First-principles data

We ran SevenNet-0 (machine-learned potential) on NaBiSn₂O₆ (R3, No. 146) and found that its B_0 is 117 GPa.
When Sr₂Ir₃Ag (R3̄m, No. 166) is calculated with PET-OMat-S (machine-learned potential), the B_0 is 114 GPa.
We ran rVV10 on ScBrI₂ (C2/m, No. 12) and found that its B_0 is 22 GPa.
When NaLi₂V₃O₆ (Cm, No. 8) is calculated with PET-OMAD-S (machine-learned potential), the B_0 is 162 GPa.
When K₂PdH₆ (Fm3̄m, No. 225) is calculated with MACE-MPA-0 (machine-learned potential), the B_0 is 22 GPa.
When MgHgTe2 (P3m1) is calculated with PET-MAD-S 1.6 (machine-learned potential), the B_0 is 37 GPa.
When ordered Hf₀.₅Zr₀.₅Al (Amm2, No. 38) is calculated with PET-OMAD-S (machine-learned potential), the B_0 is 104 GPa.
We ran SevenNet-l3i5 (machine-learned potential) on ordered Ag₂Sn₀.₂₅Ge₀.₇₅ (P1, No. 1) and found that its B_0 is 79 GPa.
We ran GGA-PBEsol on TaW₅Nb₂ (I4/mmm, No. 139) and found that its B_0 is 272 GPa.
We ran PET-OMAD-S+D3(BJ) (machine-learned potential) on Ba₆ZrSe₆S₂ (I4/mmm, No. 139) and found that its B_0 is 43 GPa.
When SrScAg₅ (I4̄m2, No. 119) is calculated with PET-OMat-S (machine-learned potential), the B_0 is 59 GPa.
When BaCa₂I₅Br (Cm, No. 8) is calculated with PET-MAD-S 1.6 (machine-learned potential), the B_0 is 18 GPa.
When TiVAs (P4/nmm, No. 129) is calculated with GGA-PBEsol, the B_0 is 132 GPa.
We ran GGA-PBEsol on ZrNiSi (P6̄2m, No. 189) and found that its B_0 is 174 GPa.
When Li₂ZnCl₂Br₂ (Cmmm, No. 65) is calculated with HSE, the B_0 is 25 GPa.
When ordered CdAs₀.₇₅P₁.₂₅ (P2, No. 3) is calculated with PET-OMAD-S (machine-learned potential), the B_0 is 46 GPa.